a single N adatom on Ta(110) by DFT (PBEsol) (remark: not checked against measurements) → E_b of the adatom relative to the free atom (negative = bound) -8.721 eV
single Ni adatom on the Mo(110) surface by r²SCAN+rVV10 (remark: this method missed its lab check on metal adatoms) → E_b of the adatom relative to the free atom (negative = bound) -4.481 eV
single H adatom on clean Si(100)-p(2×2) with buckled dimers by rev-vdW-DF2 (remark: not checked against measurements) → E_b of the adatom relative to the free atom (negative = bound) -3.192 eV
lone Cu adatom on an Sn-doped Cu(100) surface (1/4 of top-layer sites substituted) by DFT (PBEsol) (remark: the same calculation in r2SCAN+rVV10 missed its lab check on metal adatoms; the adatom is partly embedded, or the surface buckles under it; the added element's arrangement is assumed) → E_b of the adatom relative to the free atom (negative = bound) -3.111 eV